tetragonal LuSn2Zn (P4/nmm, no. 129), (100) face, 4.3 Å thick layer by SevenNet-0 (machine-learned potential) -> E_surf 0.6 J m⁻²
GeTe2 (I-42d), (110) surface, 20.5 Å film by SCAN+rVV10 (remark: doubtful: it includes the strain energy of another functional's geometry) -> E_surf 0.5 J m⁻²